DFT results

PBEsol ΔSCF on r2SCAN+rVV10 geometries predicts that a surface In atom (bonded to 4 O, and to C of the adsorbate; 1.3 Å below the adsorbate-free surface's top heavy atom) beside intact adsorbed MgCp2 on a-InGaZnO₄ with OH coverage of 6.9 nm⁻² (at a coverage of 0.86/nm²) (remark: its lab check passed, but had no case like this; one small patch, and a learned potential made the glass; the surface is metastable, as it has a lower form; partly dissociated, with a bond stretched by over 18%; a bond of the surface opens) has a XPS chemical shift of In 3d5/2 from the substrate component of 0.40 eV.

r2SCAN ΔSCF on r2SCAN+rVV10 geometries gives an In atom (bonded to 3 C, and to 2 Si of the surface) of intact adsorbed InMe3 on bare, unpassivated (001) surface of the C54 polymorph of TiSi₂ (at a coverage of 0.64/nm²) (remark: not checked against measurements; the thin slab distorts; the surface is metastable, as it has a lower form; at best metastable, as a reacted form is lower) a core-level In 3d5/2 binding-energy shift (relative to In bonded to 3 C in gaseous InMe3, after adding the adsorbate-free surface's work function) of -2.91 eV, an initial-state part of the In 3d5/2 shift (relative to In bonded to 3 C in gaseous InMe3, after adding the adsorbate-free surface's work function) of -0.18 eV and a final-state (screening) part of the In 3d5/2 shift (relative to In bonded to 3 C in gaseous InMe3, after adding the adsorbate-free surface's work function) of -2.73 eV.